DFT results

Formula; Space group; Case; Method; Result
AgRa; Pm-3m, no. 221; -; DFT (r2SCAN); "density 7.47 g/cm^3; signed distance to the hull of all other phases (positive above) 70 meV per atom; cohesion energy 2.30 eV atom⁻¹; total DOS at the Fermi energy 1.03 per eV per atom"
W4Rb2O13; P21/c, no. 14; -; a symmetry test for piezoelectricity; "unsigned longitudinal piezoelectric modulus d in the c direction 0.0 pC/N; maximum thickness-extensional electromechanical coupling k_t² 0.0 %; maximum longitudinal piezoelectric coefficient d_33 0.0 pC/N; highest longitudinal piezoelectric stress constant 0.00 C/m2; largest transverse piezoelectric stress coefficient e31,f of a film clamped in plane 0.00 C/m2; g_33,max 0 mV m/N"
ordered In0.5Ga0.5Se; P63mc, no. 186; -; r²SCAN+rVV10; calculated Kane energy parameter of the lowest vertical band-to-band transition 2.48 eV
Li2GeN2; P-3m1; -; DFT (r2SCAN); heat of formation -0.32 eV atom⁻¹
TlCsO2; R-3m, no. 166; -; hybrid DFT (HSE06); calculated band gap 2.09 eV
SnCd2K2Sb; P-6m2, no. 187; -; DFT (r2SCAN); heat of formation -0.33 eV atom⁻¹
GaPSeS3; P1, no. 1; -; DD-RSH-CAM with spin-orbit coupling; calculated E_g^dir − E_g (DD-RSH-CAM) 0.46 eV
GaLu3O6; Cmc21, no. 36; -; DFT (r2SCAN); electron band mass 0.42 m₀
Zn4PTe2I; I-4; -; DFT (r2SCAN); "binding energy of the lowest excitonic state corrected for screening by lattice polarisation 0.0129 eV; ground-state exciton radius with lattice screening 49.8 Å; relative reduction in the lowest exciton's binding energy due to phonon screening 46 %; energy below which phonons contribute 90% of the ionic screening 45 meV"
MgTa2O3N2; Cmcm; -; r²SCAN with independent particles and HSE06's gap; "high-frequency dielectric constant ε_∞ in the independent-particle approximation 5.46; Abbe value 15.6; spread of the absorption onset energy E_onset between polarisations 0.56 eV; photovoltaic efficiency limit for an absorber thickness of 500 nm 1.9 %; absorption coefficient at 589 nm 0.00 per μm"
HgCsIBr2; Pmm2, no. 25; -; r²SCAN+rVV10; heat of formation -1.11 eV atom⁻¹
Sn3La5C; P63/mcm, no. 193; -; r²SCAN+rVV10; net magnetic moment μ 0.10 μB per atom
MoCaN2; P63/mmc, no. 194; -; DFT (r2SCAN); heat of formation -1.08 eV atom⁻¹
Mg7H12F2; C2/m; -; hybrid DFT (HSE06); heat of formation -0.67 eV atom⁻¹
ordered AuGa0.5Al1.5; P-4m2, no. 115; -; DFT (r2SCAN); "width of the photon-energy interval showing hyperbolic behaviour 0.00 eV; CIELAB chroma 31; CIE 1976 lightness (L*) 65; a* 28; color coordinate b* -13; smallest principal plasma frequency ħω_p 7.43 eV"
ordered Hf0.5Ti0.5Cl2; Pmmn, no. 59; temperature: 300; Boltzmann equation in PET-MAD, on a structure that the potential relaxed and DFT didn't; "average phonon thermal conductivity at 300 K from Boltzmann transport with an ML potential 15.81 W m⁻¹ K⁻¹; mean phonon thermal conductivity κ_ph at 300 K for isotopically pure material (Boltzmann transport, machine-learned force field) 16.39 W m⁻¹ K⁻¹; average fractional linewidth Γ/ω at T = 300 K from the phonon BTE with an ML potential 0.9 %; ratio of coherences' conductivity κ_C to total lattice thermal conductivity at 300 K (Boltzmann equation, machine-learned force field) 0.0 %; fraction of the scattering of heat-carrying phonons arising from four-phonon (4ph) processes at 300 K in a Boltzmann transport calculation with a machine learning interatomic potential (MLIP) 5 %; Λ at κ_cum/κ_L = 0.5 (MLP-based phonon BTE, 300 K) 97.9 nm"